Calculated properties

Compound  Symmetry  Case  Theory  Remark  PL peak position for radiative electron capture by the -1 charge state [eV]
HfZrO4  Cmmm  Ca on Zr's site  r²SCAN with HSE06 band edges + a polaron self-interaction correction  such peaks were too low in GaN  3.16